{"compound": "Cu3Ti2Hf2", "space_group": "No. 156", "method": "HSE06", "V/N [Å^3/atom]": 16.2}
{"compound": "CuPdLa2O6", "space_group": "No. 148", "method": "PBEsol", "formation energy per atom [eV atom⁻¹]": -2.04}